Computed values

With PBEsol, we obtain for Al2 Ga1 In1 O8 Zn2 [C2/m] a mixing enthalpy with respect to Imma ZnInAlO<sub>4</sub> and Imma ZnGaAlO<sub>4</sub> of 6.386 meV atom⁻¹.